At the rev-vdW-DF2 level, dissociation of adsorbed cyclo[C(CH$_{2}$CH$_{3}$)CH$_{2}$CH$_{2}$CHCHCH] into cyclo[C(CH$_{2}$CH$_{3}$)CH$_{2}$CHCHCHCH]* and H* on Ru(10$\bar{1}$1) shows a C-H separation at the saddle point for the dissociating bond of 1.39 angstrom, a modulus of the imaginary harmonic frequency of the transition structure on a rigid slab of 485 cm^-1, a Bader charge on the adsorbate in the transition state (net) of -0.39 e and an E$_{ZPE}$(TS) − E$_{ZPE}$(IS) of -0.06 eV.